First-principles data

Crystal	Space group	Case	Theory	Result	experimental value
CuNi3O7	P-1	-	r²SCAN	mass density 5.16 g/cc; energy above the convex hull of competing phases 63 meV atom⁻¹; E_coh per atom 4.25 eV/atom	-
CaRe4BeB3	P2, no. 3	-	r²SCAN	mass density 11.67 g/cc; E_coh per atom 6.32 eV/atom; total density of states (TDOS) at EF 0.322 per eV per atom	-
AlOs2O6	P42/mnm, no. 136	-	r²SCAN	mass density 9.32 g/cc; E_coh per atom 5.77 eV/atom; total density of states (TDOS) at EF 0.308 per eV per atom	-
KTa(BO3)2	R-3c, no. 167	non-spin-polarized	r²SCAN	mass density 4.46 g/cc; E_coh per atom 6.59 eV/atom	-
TiCuGa	F-43m, no. 216	-	r²SCAN	mass density 6.40 g/cc; E_coh per atom 4.09 eV/atom	-
Sb2Se3	P-3m1, no. 164	-	r2SCAN+rVV10	mass density 5.77 g/cc; E_coh per atom 3.01 eV/atom	Sb2Se3 (Pnma): cohesive energy = 2.82 eV per atom (heats of formation); Sb2Se3 (orthorhombic, Pnma): density = 5.81 g/cm³
AgZnAuSiTe4	I-4	-	r2SCAN+rVV10	mass density 6.50 g/cc; energy above the convex hull of competing phases 44 meV atom⁻¹; E_coh per atom 3.09 eV/atom	-
Na4Li2WNiAs4	I222, no. 23	-	r2SCAN+rVV10	mass density 4.64 g/cc; energy above the convex hull of competing phases 1 meV atom⁻¹; E_coh per atom 3.32 eV/atom	-
Sb2Te5	P-3m1, no. 164	-	rev-vdW-DF2	mass density 6.58 g/cc; energy above the convex hull of competing phases 135 meV atom⁻¹; total density of states (TDOS) at EF 0.74 per eV per atom	-
Sn3As2	R-3m, no. 166	-	vdW-DF3-opt2	mass density 6.48 g/cc; energy above the convex hull of competing phases 8 meV atom⁻¹; total density of states (TDOS) at EF 0.31 per eV per atom	-
CaBeSi	P63/mmc	-	r2SCAN+rVV10	mass density 2.26 g/cc; energy above the convex hull of competing phases 28 meV atom⁻¹; E_coh per atom 4.05 eV/atom; total density of states (TDOS) at EF 0.21 per eV per atom	-
Mn2FeO3	I-4m2, no. 119	-	r2SCAN+U	mass density 4.61 g/cc	-
LuYCo4	Immm, no. 71	non-spin-polarized	r²SCAN	mass density 8.48 g/cc; E_coh per atom 4.46 eV/atom; total density of states (TDOS) at EF 2.366 per eV per atom	-
Bi2In2Ga3SnO11	P3m1, no. 156	-	r²SCAN	mass density 7.55 g/cc; energy above the convex hull of competing phases 165 meV atom⁻¹; E_coh per atom 4.38 eV/atom; total density of states (TDOS) at EF 0.11 per eV per atom	-
B2BiAs	P-4m2	-	r2SCAN+rVV10	mass density 7.57 g/cc; energy above the convex hull of competing phases 575 meV atom⁻¹; E_coh per atom 4.12 eV/atom	-
Fe2OsTe6	P-31m, no. 162	-	r²SCAN	mass density 8.96 g/cc; energy above the convex hull of competing phases 78 meV atom⁻¹; E_coh per atom 3.48 eV/atom	-